{"formula": "amorphous ternary oxide containing gallium and zinc in a mole ratio of 1 to 2", "case": "O atom (bonded to 2 Ga and 1 Zn; 2.86 Å from the defect) at an O vacancy (charge 0; the missing O was bonded to 1 Ga and 2 Zn; nearest metals Ga at 1.5 Å, Zn at 1.5 Å, Zn at 1.9 Å, Ga at 3.0 Å and Zn at 3.3 Å)", "xc": "r²SCAN", "remark": "not checked against measurements; a learned potential made the glass; with the core hole its sign may differ", "O 1s binding energy shift in the initial-state approximation, relative to the O mean in the pristine film [eV]": -0.11, "O 1s binding energy shift in the initial-state approximation, relative to the same atom without the defect [eV]": -0.19}
{"formula": "amorphous 3:2:1 indium-gallium-zinc oxide", "case": "O atom (neighbours Ga at 1.88 Å (which has 4 O), Ga at 1.95 Å (5 O), In at 2.18 Å (6 O), Zn at 2.22 Å (5 O); 3.56 Å from the defect) at interstitial H (charge -1; as H on metal; nearest metals Ga at 1.6 Å, Zn at 1.8 Å, Ga at 2.9 Å, Ga at 3.2 Å and In at 3.4 Å)", "xc": "r²SCAN", "remark": "not checked against measurements; a learned potential made the glass; usually not the lowest form at this charge; without the cell's charged background, about 0.2 eV higher per unit of positive charge; with the core hole its sign may differ", "O 1s binding energy shift in the initial-state approximation, relative to the O mean in the pristine film [eV]": 0.19, "O 1s binding energy shift in the initial-state approximation, relative to the same atom without the defect [eV]": -0.26}
{"formula": "amorphous ternary oxide containing indium and gallium in a mole ratio of 1 to 1", "case": "O atom (bonded to 3 In and 1 Ga; 3.32 Å from the defect) at an O vacancy with one H 2.1 Å away (charge -1; as H on metal; the missing O was bonded to 1 In and 2 Ga; the metals nearest to the vacant site are Ga at 1.4 Å, In at 1.7 Å, Ga at 2.5 Å, Ga at 3.4 Å and Ga at 3.4 Å)", "xc": "r²SCAN", "remark": "not checked against measurements; a learned potential made the glass; the structure isn't a minimum in HSE06; metals trap two of the electrons, and in HSE06 such forms are almost never as stable as charge +1; without the cell's charged background, about 0.2 eV higher per unit of positive charge; with the core hole its sign may differ", "O 1s binding energy shift in the initial-state approximation, relative to the O mean in the pristine film [eV]": -0.02, "O 1s binding energy shift in the initial-state approximation, relative to the same atom without the defect [eV]": -0.39}
{"formula": "amorphous ternary oxide containing indium and zinc in a mole ratio of 1 to 3", "case": "O atom (bonded to 2 In and 2 Zn; 2.65 Å from the defect) at interstitial H (charge -1; as H on metal; nearest metals Zn at 1.7 Å, Zn at 1.8 Å, Zn at 2.4 Å, Zn at 3.0 Å and Zn at 3.3 Å)", "xc": "r²SCAN", "remark": "not checked against measurements; a learned potential made the glass; it may ionize in a larger cell; usually not the lowest form at this charge; without the cell's charged background, about 0.2 eV higher per unit of positive charge; with the core hole its sign may differ", "O 1s binding energy shift in the initial-state approximation, relative to the O mean in the pristine film [eV]": 0.07, "O 1s binding energy shift in the initial-state approximation, relative to the same atom without the defect [eV]": 0.02}
{"formula": "amorphous ternary oxide containing indium and gallium in a mole ratio of 1 to 5", "case": "O atom (bonded to 1 In and 2 Ga; 2.92 Å from the defect) at an O vacancy holding one H (charge +1; as H on metal; the missing O was bonded to 3 Ga; nearest metals Ga at 1.8 Å, Ga at 2.0 Å, Ga at 2.1 Å, Ga at 3.1 Å and Ga at 3.6 Å)", "xc": "r²SCAN", "remark": "not checked against measurements; a learned potential made the glass; without the cell's charged background, about 0.2 eV higher per unit of positive charge; with the core hole its sign may differ", "O 1s binding energy shift in the initial-state approximation, relative to the O mean in the pristine film [eV]": -0.19, "O 1s binding energy shift in the initial-state approximation, relative to the same atom without the defect [eV]": -0.07}
{"formula": "amorphous 3:1:1 indium-gallium-zinc oxide", "case": "O atom (bonded to 3 In and 1 Zn; 3.81 Å from the defect) at interstitial H (charge -1; as a hydroxyl; nearest metals Zn at 2.3 Å, In at 2.5 Å, Zn at 2.5 Å, In at 2.7 Å and In at 3.0 Å)", "xc": "r²SCAN", "remark": "not checked against measurements; a learned potential made the glass; metals trap two of the electrons, and in HSE06 such forms are almost never as stable as charge +1; without the cell's charged background, about 0.2 eV higher per unit of positive charge; with the core hole its sign may differ", "O 1s binding energy shift in the initial-state approximation, relative to the O mean in the pristine film [eV]": 0.17, "O 1s binding energy shift in the initial-state approximation, relative to the same atom without the defect [eV]": -0.20}
{"formula": "amorphous ternary oxide containing gallium and zinc in a mole ratio of 1 to 5", "case": "O atom (bonded to 3 Zn; 3.14 Å from the defect) at an O vacancy (charge 0; the missing O was bonded to 1 Ga and 3 Zn; nearest metals Zn at 1.6 Å, Ga at 1.6 Å, Zn at 2.4 Å, Zn at 2.4 Å and Ga at 3.2 Å)", "xc": "r²SCAN", "remark": "not checked against measurements; a learned potential made the glass; with the core hole its sign may differ", "O 1s binding energy shift in the initial-state approximation, relative to the O mean in the pristine film [eV]": -0.61, "O 1s binding energy shift in the initial-state approximation, relative to the same atom without the defect [eV]": -0.42}
{"formula": "non-crystalline InGaZnO4 formed by cooling at 3 kelvin per picosecond", "case": "O atom (bonded to 2 In, 1 Ga and 1 Zn; 3.57 Å from the defect) at interstitial H (charge +1; as a hydroxyl; nearest metals Ga at 2.4 Å, Zn at 2.5 Å, In at 2.6 Å, In at 3.1 Å and Zn at 3.1 Å)", "xc": "r²SCAN", "remark": "not checked against measurements; a learned potential made the glass; without the cell's charged background, about 0.2 eV higher per unit of positive charge; with the core hole its sign may differ", "O 1s binding energy shift in the initial-state approximation, relative to the O mean in the pristine film [eV]": 0.28, "O 1s binding energy shift in the initial-state approximation, relative to the same atom without the defect [eV]": 0.12}
{"formula": "amorphous 1:3:6 indium-gallium-zinc oxide", "case": "O atom (bonded to 1 Ga and 3 Zn; 2.94 Å from the defect) at an O vacancy with one H 2.9 Å away (charge -1; as H on metal; the missing O was bonded to 1 Ga and 2 Zn; the metals nearest to the vacant site are Ga at 1.5 Å, Zn at 1.7 Å, Zn at 1.8 Å, Zn at 2.7 Å and Ga at 3.3 Å)", "xc": "r²SCAN", "remark": "not checked against measurements; a learned potential made the glass; metals trap two of the electrons, and in HSE06 such forms are almost never as stable as charge +1; without the cell's charged background, about 0.2 eV higher per unit of positive charge; with the core hole its sign may differ", "O 1s binding energy shift in the initial-state approximation, relative to the O mean in the pristine film [eV]": -0.31, "O 1s binding energy shift in the initial-state approximation, relative to the same atom without the defect [eV]": -0.36}
{"formula": "amorphous 2:3:1 indium-gallium-zinc oxide", "case": "O atom (bonded to 2 In and 2 Zn; 2.98 Å from the defect) at interstitial H (charge +1; as a hydroxyl; nearest metals Ga at 2.6 Å, In at 2.7 Å, In at 2.7 Å, Zn at 3.2 Å and Ga at 3.2 Å)", "xc": "r²SCAN", "remark": "not checked against measurements; a learned potential made the glass; includes a lasting rearrangement of the glass; without the cell's charged background, about 0.2 eV higher per unit of positive charge; with the core hole its sign may differ", "O 1s binding energy shift in the initial-state approximation, relative to the O mean in the pristine film [eV]": -0.44, "O 1s binding energy shift in the initial-state approximation, relative to the same atom without the defect [eV]": -0.08}
{"formula": "amorphous Ga-Zn oxide (Ga:Zn = 1:1)", "case": "O atom (bonded to 1 Ga and 2 Zn; 3.93 Å from the defect) at an O vacancy (charge +2; the missing O was bonded to 4 Zn; nearest metals Zn at 2.3 Å, Zn at 2.5 Å, Zn at 2.7 Å, Zn at 2.7 Å and Ga at 3.3 Å)", "xc": "r²SCAN", "remark": "not checked against measurements; a learned potential made the glass; without the cell's charged background, about 0.2 eV higher per unit of positive charge; with the core hole its sign may differ", "O 1s binding energy shift in the initial-state approximation, relative to the O mean in the pristine film [eV]": -0.39, "O 1s binding energy shift in the initial-state approximation, relative to the same atom without the defect [eV]": 0.09}
{"formula": "amorphous In-Zn oxide (In:Zn = 1:5)", "case": "O atom (bonded to 1 In and 3 Zn; 3.00 Å from the defect) at an O vacancy holding one H (charge -1; as H on metal; the missing O was bonded to 1 In and 3 Zn; nearest metals Zn at 1.9 Å, Zn at 2.0 Å, Zn at 2.1 Å, In at 2.6 Å and Zn at 3.1 Å)", "xc": "r²SCAN", "remark": "not checked against measurements; a learned potential made the glass; metals trap two of the electrons, and in HSE06 such forms are almost never as stable as charge +1; without the cell's charged background, about 0.2 eV higher per unit of positive charge; with the core hole its sign may differ", "O 1s binding energy shift in the initial-state approximation, relative to the O mean in the pristine film [eV]": 0.50, "O 1s binding energy shift in the initial-state approximation, relative to the same atom without the defect [eV]": 0.03}